Calculated properties

At the r²SCAN+rVV10 level, the reaction In-O-H* + GaMe3 → In-O-GaMe2* + CH4 (next cycle's ligand exchange; following O-H* + InMe3 → O-InMe2* + CH4 and then O-InMe2* + H2O → O-InMe(OH)* + CH4 and then O-InMe(OH)* + H2O → O-In(OH)2* + CH4; the grafted In is bonded to one O and one OH of the surface) on (101) surface of α-cristobalite SiO2 with 4.9 Q³ silanols per nm² (periodic cell with a 1.63 nm² cross section) (remark: this method missed its lab check on barriers; a barrierless path may exist; a higher saddle may lie on the way; the saddle covers only a later part of the step; the saddle covers only part of the step; the starting surface has a lower form) shows a reverse activation energy relative to the adsorbed products of 1.09 eV.

At the r2SCAN level, a Si dangling bond (backed by three Si, a centre of the Pb family) near the interface of interface model 2 of SiO2 on Si(001) (1.2 Å into the Si from interface 2, total charge 0, reaction: Si-H + NH3 → Si-NH2 + H2) (remark: one path at one site in one model; the bonds that change differ from those named; the products have a lower arrangement; not checked against measurements) shows a back-reaction barrier, Eb,rev of 0.59 eV and a ΔE = E_final − E_initial of 1.40 eV.